SiO2/Si(001) (model 2), Si atom (bonded to 4 Si at 2.33 to 2.35 Å; 3.1 Å from the defect's centre; 6.5 Å into the Si from the interface) at interstitial H (charge +1; 7.3 Å into the Si from the interface) in a stack by DFT-HSE06 (remark: one small model of the interface) => ground-state intrinsic atomic orbital charge q_IAO of Si -0.01 e